Bi2Te3 (C2/m) was studied in r2SCAN+D4, where its density equals 7.41 g/cm3 and its formation energy with respect to competing phases equals 24 meV per atom. Measurements on Bi2Te3 (R-3m) find a density of 7.73 g/cm³ (298 K).